Simulation summary

We ran r2SCAN on r2SCAN+rVV10 geometries on a free-standing (001) film of 6 cation layers cut from tetragonal (P42/nmc) Hf0.5Zr0.5O2 (indexed on a 3.6 × 3.6 × 5.2 Å cell, Hf and Zr in alternate planes, with 4 H2O taken up on each face per 26 Å² cell) (remark: not checked against measurements; it may have no barrier to the lower form; only metastable) and found that its energy with respect to the bulk monoclinic (P21/c) phase and isolated H2O at 0 K is -95.1 meV per cation.
We ran one-shot HSE06 on r2SCAN+rVV10 orbitals and geometries on a free-standing (100) slab of tetragonal (P42/nmc) ZrO2 with 8 cation layers (top and bottom surfaces each with 3 H2O added per 37 Å², Miller indices of the 3.6 × 3.6 × 5.2 Å cell) (remark: not checked against measurements; it may have no barrier to the lower form; only metastable) and found that its energy with respect to the bulk monoclinic (P21/c) phase and isolated H2O at 0 K is 58.5 meV per cation.